Calculated properties

crystal; space group; case; theory; result
InAlO3; R3c, no. 161; -; r2SCAN meta-GGA; elastic Debye temperature 638.7 K
SrCa2F6; Immm; (110) surface, 13.0 Å film; HSE06@PBE; electron affinity 1.15 eV